Formula & Case & Functional & Remark & Shortest bond length between an Si atom of the adsorbate and an Ru atom of the surface [angstrom] \\
\hline
SiH$_2$ on clean Ru(0001) & molecular adsorption, coverage 0.99 nm⁻² & rev-vdW-DF2 & partly dissociated, with a bond stretched by over 18%; at best metastable, as a reacted form is lower in r2SCAN+rVV10 & 2.38 \\